DFT results

Task: estimate the DFT-PBEsol result for YGe (Cmcm) (on the lattice of ScGe).
Answer: mean density of states in a window of roughly ±0.2 eV centred on EF 0.486 states/eV per atom

Task: estimate the BLYP result for Au6InSn (P4/mmm).
Answer: mean density of states in a window of roughly ±0.2 eV centred on EF 0.389 states/eV per atom

Q: What does DFT-PBE give for MgLa6Al (P4/mmm) (under uniaxial strain of +1% in the [001] direction)?
A: The mean density of states in a window of roughly ±0.2 eV centred on EF is 1.192 states/eV per atom.

Task: estimate the LAK result for MgFeO3 (R-3) (remark: doubtful: the average over energy may be far from the value at the Fermi level itself, and can even change the other way).
Answer: mean density of states in a window of roughly ±0.2 eV centred on EF 0.579 states/eV per atom

Q: What does RPBE give for ScCu2 (I4/mmm) (at 5 GPa)?
A: The mean density of states in a window of roughly ±0.2 eV centred on EF is 0.393 states/eV per atom and the average electron speed at the Fermi level is 4.975 10⁵ m/s.

Task: estimate the r2SCAN+rVV10 result for WMo6 (Fmmm) (+1.5% equibiaxial strain in (001)).
Answer: mean density of states in a window of roughly ±0.2 eV centred on EF 0.516 states/eV per atom, strain energy 9.923 meV atom⁻¹ and average in-plane stress (σxx + σyy)/2 (tensile > 0) 6.670 GPa

Q: What does PW91 give for Ni2PI (Cm)?
A: The mean density of states in a window of roughly ±0.2 eV centred on EF is 0.662 states/eV per atom.

Q: What does LAK give for HfZrW2Mo2 (Imm2)?
A: The mean density of states in a window of roughly ±0.2 eV centred on EF is 0.417 states/eV per atom.

Q: What does DFT-PBEsol give for ordered Ta0.5Nb0.5Al3 (C2/m) (at 2 GPa)?
A: The mean density of states in a window of roughly ±0.2 eV centred on EF is 0.133 states/eV per atom.

Task: estimate the LAK result for TiSi (titanium monosilicide) (Cmmm).
Answer: mean density of states in a window of roughly ±0.2 eV centred on EF 0.534 states/eV per atom and average electron speed at the Fermi level 4.883 10⁵ m/s

Task: estimate the DFT-PBEsol result for rock-salt palladium monohydride (+1.6% biaxial strain parallel to (001), zero out-of-plane strain).
Answer: mean density of states in a window of roughly ±0.2 eV centred on EF 0.242 states/eV per atom, average electron speed at the Fermi level 7.538 10⁵ m/s, strain energy 5.133 meV atom⁻¹ and average in-plane stress (σxx + σyy)/2 (tensile > 0) 6.176 GPa

Q: What does revPBE give for Nb3Sb (Pm-3n) (remark: doubtful)?
A: The mean density of states in a window of roughly ±0.2 eV centred on EF is 0.484 states/eV per atom.